Simulation summary

compound; symmetry; case; functional; remark; highest phonon wavenumber at q = 0 (without LO–TO splitting) [cm⁻¹]
WRh; Pmma; +2.4% biaxial (010) strain at constant perpendicular cell length; HSE; without LO-TO splitting; 187
WTiS2Se2; P3m1; -; rVV10; without LO-TO splitting; 379
FeAl; Imma; -; r²SCAN; without LO-TO splitting; 379
VTi2SiC4; P3m1; at the lattice parameters of WTi2SiC4; PET-OMat-S (machine-learned potential); without LO-TO splitting; 727
AgCuS; P63/mmc; on the lattice of NaCuS; vdW-DF2; without LO-TO splitting; 153
ScGa2AlN4; P3m1; -; GGA-PBEsol; without LO-TO splitting; 757
AuInSTe; I212121; at the lattice parameters of AgInSTe; MACE-MPA-0+D3(BJ) (machine-learned potential); without LO-TO splitting; 273
TiTa2B4; Immm; -; GGA-PBEsol; without LO-TO splitting; 876